Calculated properties

Within LDA (VWN), cubic HgCr2S4 (mercury chromium sulfide) (Fd-3m) (remark: doubtful) is found to have a density of states within about 0.4 eV of the Fermi level of 0.124 states/eV per atom and a spin polarisation near the Fermi level of 45.82 %.
Within PBEsol, TiTa2NbCo8 (R3m) (-0.8% uniaxial strain along [0001]) is found to have a density of states within about 0.4 eV of the Fermi level of 1.405 states/eV per atom, a spin polarisation near the Fermi level of -5.43 %, a largest spin moment on one atom of 0.228 μB, an energy relative to the unstrained cell of 0.980 meV/atom and a uniaxial stress, positive in tension of -3.141 GPa.